Calculated properties

Zn2SiO4 with an amorphous structure, reaction Si-O + HCl → Si-Cl + H-O of one molecule with one Si-O bond, at one 1.66 Å bond picked for a low transition state and for a low product, with the attacked Si bonded to 4 O, and the leaving O to 1 Si and 2 Zn at angles of 125° and 130° to the bond | rev-vdW-DF2 on r²SCAN+rVV10 geometries (remark: the same calculation in r2SCAN+rVV10 missed its lab check on reaction energies; a learned potential made the glass; other bonds change too; the search is unsure in glasses with a metal; the molecule splits at another bond first) | reaction energy relative to the gas-phase molecule and the pristine glass (negative = exothermic): -0.28 eV
β-Si3N4(0001) with 6.0 NH2 and 6.0 NH per nm², band of the antisymmetric N-H stretch of weakly hydrogen-bonded NH2 bonded to Hf and Si (the lower in wavenumber of 2 such; one mode per cell) at the reacting site after the step N-H* + N-Hf(NH2)3* → (N)2Hf(NH2)2* + NH3 (earlier: HfCl4 binds at N-H and loses Cl as HCl, then NH3 replaces the grafted group's Cl with NH2, releasing HCl (three times)), 1.5 nm² cell | r²SCAN+rVV10 (remark: not checked against measurements; the product may have lower forms) | out-of-plane IR intensity per cell: 6.4 km/mol
2H-tungsten diselenide, chlorine atom occupying a selenium lattice site adjacent to a molybdenum atom occupying a tungsten lattice site (Cl_Se–Mo_W), 2H polytype, at the measured lattice, charge +1, atom: Cl with 1 Mo at 2.47 Å and 2 W at 2.47 Å, part of the defect | HSE06 ΔSCF on r²SCAN geometries (remark: such values missed their lab check, which had only other elements) | Cl 2p core-level binding energy shift relative to substitutional Cl on the Se site in charge state +1: -0.12 eV
diffusive transport of phosphorus in the bulk of ruthenium | GGA-PBEsol (remark: the same calculation in r2SCAN missed its lab check) | energy of P in the substitutional position above its ground-state configuration there: 0.00 eV | energy of the P_Ru–V_Ru pair relative to the most stable P state there: 2.54 eV | ΔE_int for P (interstitial or interstitialcy, relative to the most stable P state there): 3.37 eV
α-cristobalite SiO2(101) surface with a single-silanol density of 4.9 nm⁻², reaction O-Mn(C5H5)* + N2H4 → O-Mn(NHNH2)* + CpH (co-reactant's ligand exchange; following O-H* + MnCp2 → O-Mn(C5H5)* + CpH; the grafted Mn is bonded to one O and one OH of the surface), periodic surface cell, 1.63 nm² | ωB97M-V//r²SCAN+rVV10 (remark: not checked against measurements; other bonds change too; the reference surface isn't in its lowest form) | overall reaction energy, from separated reactants to separated products: 0.44 eV | reaction energy ΔE, separated reactants → adsorbed products (before desorption): -0.47 eV | product desorption energy: 0.91 eV
orthorhombic ordered Mg0.5Zn0.5O (Pmc2_1), gold interstitial defect (Au_i), alloy with an ordered atomic arrangement | HSE06 (remark: a lower state may be missing; a further charge may be stable; this method missed its lab check) | lowest stable net charge: 0.00 e
amorphous Ga2O3, Ga atom (bonded to 5 O at 1.85 to 2.01 Å), defect-free, quenched sample 6 | r²SCAN with semicore states (remark: such values missed their lab check; a learned potential made the glass) | ⁷¹Ga NMR quadrupolar coupling parameter C_Q: -19.3 MHz
substitutional Rh on one Al site 2.8 Å below the Al-terminated RuAl(100) surface | BEEF-vdW on rescaled rev-vdW-DF2 geometries (remark: the same calculation in rev-vdW-DF2 missed its lab check on pure metals) | energy to replace one aluminum atom with rhodium using the elemental solids as reservoirs: 2.01 eV | segregation energy relative to the equivalent site 5.8 Å below the surface (negative if this site is favored): -0.20 eV
bare (111)-oriented rhodium surface, Ti atom (in I3Ti; bonded to 3 I, and to 4 Rh of the surface) of reacted TiI4 (split into I3Ti (on Rh) and I (on Rh)), surface coverage 1.01 nm⁻² | r²SCAN ΔSCF on r²SCAN+rVV10 geometries (remark: not checked against measurements; other products may be lower; less sure for a transition metal in a compound) | core-level Ti 2p3/2 binding-energy shift (relative to Ti bonded to 4 I in gaseous titanium tetraiodide, after adding the adsorbate-free surface's work function): -3.58 eV | initial-state part of the Ti 2p3/2 shift (relative to Ti bonded to 4 I in gaseous titanium tetraiodide, after adding the adsorbate-free surface's work function): -1.12 eV | final-state (screening) part of the Ti 2p3/2 shift (relative to Ti bonded to 4 I in gaseous titanium tetraiodide, after adding the adsorbate-free surface's work function): -2.46 eV
N replacing O near the interface between an Al2O3 overlayer and Al0.25Ga0.75N(0001), 1.7 Å into the amorphous Al2O3 from interface 2, the N face, (000-1), of Al0.25Ga0.75N against Al2O3, at a site bonded to 3 Al, Fermi level at the VBM of Al0.25Ga0.75N, against N2 molecules and O2 molecules | HSE06 (remark: one site in one model; includes a wider rearrangement of the stack; not converged with the cell's size; not checked against measurements) | E^f (q = +2): 3.59 eV
w-aluminum nitride, magnesium atom occupying an aluminum lattice site adjacent to a scandium atom occupying an aluminum lattice site (Mg_Al–Sc_Al), charge state -1 | r²SCAN (remark: such values missed their lab check) | initial-state N 1s core-level binding energy shift relative to the pristine crystal for an atom 1.3 Å from the defect center: -1.24 eV | initial-state N 1s core-level binding energy shift relative to the pristine crystal for an atom 2.0 Å from the defect center: -0.86 eV | initial-state N 1s BE shift vs. the perfect crystal (avg. of 2 atoms, 2.6 Å from defect center): -0.74 eV | initial-state N 1s BE shift vs. the perfect crystal (avg. of 2 atoms, 3.1 Å from defect center): -1.18 eV | initial-state N 1s core-level binding energy shift relative to the pristine crystal for an atom 3.4 Å from the defect center: -0.55 eV | initial-state N 1s core-level binding energy shift relative to the pristine crystal for an atom 4.3 Å from the defect center: -0.30 eV
reaction MoO2(acac)2* → MoO2(acac)* + acac* on Mo(110) precovered with 24.0 B per nm², 1.75 nm² cell, acac: acetylacetonate | RPBE//rev-vdW-DF2 (remark: the search may have missed a lower arrangement of the layer; the saddle is mainly another motion than the bond's breaking; it binds differently on the clean surface) | ΔΔE_TS (covered − clean, each vs. gas phase): 2.73 eV
gaseous Ni(allyl)(hfac)⁻, doublet, anion of: (allyl)(hexafluoroacetylacetonato)nickel | ωB97X-D3(BJ) | Hirshfeld charge on Ni: 0.20 e | allyl Hirshfeld charge: -0.11 e | summed Hirshfeld atomic charges of the hexafluoroacetylacetonato ligand: -1.09 e | integrated spin density on the Ni atom (Hirshfeld partitioning): 0.02 | Hirshfeld ρ_s(C3H5): -0.01 | hfac Hirshfeld spin: 0.98
dimerized silicon (100)-(2×1) with one Si–H bond per dimer atom, reaction Si-H* + Ge2H6 → Si-GeH3* + GeH4 (ligand exchange on a hydrogen-ended surface; GeH3 = germyl), slab area 1.18 nm² per cell | r²SCAN+rVV10 | ZPE contribution to E_a (from the adsorbed state): -0.10 eV | zero-point energy correction to the transition-state energy relative to the separated reactants: -0.07 eV | zero-point vibrational energy (ZPVE) correction to the adsorption energy prior to reaction: 0.03 eV | change in zero-point energy from isolated reactants to isolated products: -0.07 eV
trigonal ditantalum nitride (Ta2N) (P-31m), sodium atom occupying a tantalum lattice site (Na_Ta), chemical-potential range limited by precipitation of the pure elements or by vacancies forming spontaneously, without other compounds as competing phases | r²SCAN (remark: not checked against measurements) | Na impurity formation energy in the Ta-rich limit, referenced to bulk Na: 2.32 eV | Na impurity formation energy in the N-rich limit, referenced to bulk Na: 0.77 eV
substitutional Au on the Ti site in amorphous Ru50Ti50, site-averaged | r²SCAN (remark: a learned potential made the glass) | atoms-in-molecules (AIM) charge on Au: -1.02 e | Au Bader volume: 20.0 Å3 | on-site magnetic moment of Au: 0 Bohr magnetons | first-neighbour distance of the Au atom: 2.53 Å
polar orthorhombic (Pca21) HfO2 with Sc on 6.25% of the cation sites and compensating vacancies on 1.56% of the O sites, clamped to the polar phase's (111) plane at +1% biaxial strain, in its own lowest orientation, one quasi-random Hf30Sc2O63 cell | LDA (remark: not checked against measurements) | shortest lattice parameter of the pseudocubic cell: 4.993 Å | median of the three pseudocubic lattice parameters: 5.032 Å | longest edge of the pseudocubic cell: 5.193 Å
Ta2AlC (P63/mmc), Cl trapped at a vacancy of Ta, Cl next to 3 Al and 1 Ta | r²SCAN+rVV10 on rescaled r²SCAN geometries (remark: not checked against measurements) | binding energy E_b between the vacancy and the Cl interstitial (zero-point vibrations omitted, positive if binding is favourable): 1.66 eV | Cl–vacancy binding energy (relative to interstitial Cl, positive for attraction, with r2SCAN ZPE correction): 1.67 eV
monoclinic hafnium oxide (P2_1/c), niobium atom occupying a hafnium lattice site adjacent to a hydrogen interstitial defect (Nb_Hf–H_i), charge state +1, total spin 1/2, approximate point group C1 | r²SCAN on HSE06 geometries | integrated spin density summed over all H sites: 0.02 electrons | integrated spin density summed over all Hf sites: 0.04 electrons | integrated spin density summed over all Nb sites: 0.74 electrons | integrated spin density summed over all O sites: 0.20 electrons
amorphous In-Ga oxide (In:Ga = 3:1), In atom (bonded to 7 O at 2.14 to 2.58 Å), defect-free, quenched sample 5 | LAK on r²SCAN geometries (remark: such values missed their lab check, which had only other elements; a learned potential made the glass) | ¹¹⁵In quadrupolar coupling constant C_Q: 61 MHz
diamond-cubic Ge (Fd-3m), In on Ge's site next to N on Ge's site, at the measured lattice, charge -1, spin 1/2, about C3v symmetry, nucleus: Ge with 4 Ge at 2.45 to 2.47 Å, 6.36 Å from the atom with the most spin, mean of 6 alike | HSE06 (remark: the cell is far too small for this state; sensitive to the k-mesh; the isotropic part lacks core polarization) | isotropic ⁷³Ge hyperfine constant: -17.7 MHz | anisotropic ⁷³Ge hyperfine coupling constant b (A∥ = a + 2b): -0.42 MHz
polar orthorhombic (Pca21) HfO2 with Mg on 6.25% of the cation sites and compensating vacancies on 3.12% of the O sites, (111) film at 0% biaxial strain, one quasi-random Hf30Mg2O62 cell, lowest unconstrained path found for polarization reversal in 32 formula units | r²SCAN+rVV10 (remark: not checked against measurements) | ferroelectric switching energy barrier: 38.7 meV per formula unit
fluorinated bixbyite In2O3(111), with 3.4 F per nm², reaction In* + F* + iPrOH(g) → In(OiPr)* + HF(g) at a top In atom (originally bonded to 3 O and 3 F), 1.78 nm² cell | HSE06-D3(BJ)//r²SCAN+rVV10 (remark: not checked against measurements) | ΔE of ligand uptake: -0.27 eV
Rh(CH2CHCH2)(CH2CHCH)* ⟶ Rh(CH2CHCH2)* + CH2CHCH* on Al/Rh-terminated RhAl(110) with an I areal density of 3.0 atoms per nm², cell cross-section 1.01 nm^2 | rev-vdW-DF2 (remark: this method missed its lab check on clean surfaces' barriers; the barrier may be too high, as the path starts above the reactants' lowest state; the saddle has no imaginary mode on a rigid slab; the barrier may be too low, as DFT didn't follow the whole path) | forward barrier E_a,fwd, referenced to the adsorbed reactant: 1.50 eV | reverse barrier height, E_b,rev, from products at infinite separation on the surface: 1.33 eV